Simulation summary

With transition-state theory on r2SCAN+rVV10 (no better than guessing on published processes), we obtain for the initial uptake of tricarbonyl(cycloheptatriene)molybdenum after the inhibitor pyridine (100 Pa; a full layer wherever it stays) on bare Mo(110) versus amorphous Si3N4 with 4.3 NH2 and 4.3 NH per nm² (precursor at 10 Pa) (remark: this method missed its lab check on sticking probabilities; first steps on ideal surfaces, not a film's selectivity; one patch of a glass that a learned potential made; the slab has a lower form; this approach missed its lab check on selectivity; uptake on Mo(110) is rough) a log10(R_Mo(110)/R_Si3N4) for uptake at 150 °C of -22.2, a log10(R_Mo(110)/R_Si3N4) for uptake at 250 °C of -18.3 and a log10(R_Mo(110)/R_Si3N4) for uptake at 350 °C of -15.6.